DFT results

Within HISS, extra O atom at an interstitial site near the amorphous HfO2/amorphous In2O3 interface (on the a-HfO2 side, 3.1 Å from interface 1, bonds to Hf: 3 at charge 0, 3 at charge -2) (remark: one site in one model; shallow levels aren't counted; includes a wider rearrangement of the stack; the defect moves or rebonds away from this site; its depth differs with its charge) is found to have a q(EF = E_VBM), a-In2O3 of 0.00 e and a thermodynamically stable charge state for EF at the a-In2O3 CBM of -2 e.